Computed values

Calculations on monoclinic manganese tungsten boride (MnW3B8) [Pm, monoclinic] with LDA (remark: doubtful: it includes the strain energy of another functional's geometry) yield a formation energy referenced to the R-3m phases of MnB2 and WB2 of 49.17 meV/atom.